Calculated properties

Compound; Space group; Theory; Highest Γ-point phonon frequency of the simulation cell [1/cm]; Enthalpy of mixing ΔH_mix from the I4/mmm end members Cs2Rb2OBr2 and Cs2Rb2OI2 [meV/atom]
Cs2Rb2OIBr; I4mm, No. 107; SevenNet-0 (machine-learned potential); 184.3; 2.185